Calculated properties

[r2SCAN, against HSE06's band edges] kyanite-type Al2GeO5 (space group P-1), interstitial Cl: position of the defect's donor level below E_CBM = 2.68 eV, acceptor ionization energy = 3.36 eV, ionisation energy of the defect's deepest level with respect to the closer band edge = 2.68 eV